## fluorinated (1̄11) facet of m-HfO₂ (θ_F = 18.3 nm⁻²), Hf atom (bonded to 4 Cl, and to 2 F of the surface) of intact adsorbed HfCl4, coverage 0.76 per nm²
PBEsol ΔSCF on r2SCAN+rVV10 geometries results
remark: its lab check passed, but had no case like this; the surface is metastable, as it has a lower form; partly dissociated, with a bond stretched by over 18%; its calibration, in a metal, may not carry over; a bond of the surface opens; less sure for a transition metal in a compound
core-level Hf 4f7/2 binding energy (from the vacuum level of the adsorbate-free surface, calibrated to one measured line): 23.20 eV